Simulation summary

[r2SCAN+rVV10] AgBiSnSe4 [Imma]: reflectance (450 nm) = 40 %, reflectance (550 nm) = 36 %, reflectance (633 nm) = 32 %, reflectance (650 nm) = 31 %
[r2SCAN] CaMn6Ge6 [P6/mmm]: reflectance (450 nm) = 48 %, reflectance (550 nm) = 52 %, reflectance (633 nm) = 54 %, reflectance (650 nm) = 54 %